Calculated properties

Formula & Symmetry & System & Method & Remark & Result \\
\hline
MnIr2Co & I-4m2 & - & mBEEF & - & magnetic moment per atom 1.07 Bohr magnetons per atom \\
Na3LiO4 & Amm2 & - & DFT (PBEsol) & - & formation energy referenced to the P42/mnm phases of LiO and NaO 23.14 meV atom⁻¹ \\
NbLa$_3$O$_7$ & Cmcm, #63 & Ce incorporated on the La sublattice (4-fold site), 1/12 substitution & DFT (r2SCAN) & - & largest atomic spin magnetic moment 0.934 Bohr magnetons \\
uranium nitride chloride & P4/nmm, #129 & - & DFT (r2SCAN) & doubtful & D(E) averaged from about 0.4 eV below to about 0.4 eV above E$_F$ 0.654 states/eV per atom; spin polarization near the Fermi level 99.91 % \\